Computed values

Compound & Space group & Case & Functional & Remark & Result \\
\hline
PbMnI4 & R-3m & +1% biaxial strain in the (0001) plane, other dimensions held & PBE+D3(BJ) & - & total magnetic moment per atom 0.8 μB/atom \\
In$_6$NP$_3$Sb$_2$ & P3m1 & uniaxial [1-100] strain of -2.4% & r2SCAN & doubtful: the k-mesh, or the interpolation on it, may be too coarse & N(E) within ~0.4 eV of E$_F$ 0.074 states/eV per atom \\
Ga$_2$ScAlO$_6$ & R3 & R3 ordered phase, 75% dissimilar pairs & PBEsol & - & average volume per atom 10 Å³ per atom \\
Ba$_2$SrTi$_3$O$_9$ & Cmmm & uniaxial [100] strain of +1.2% & PBEsol & - & strain-induced change in total energy 1.468 meV per atom; σ$_{uniaxial}$ (tensile > 0) 3.408 GPa \\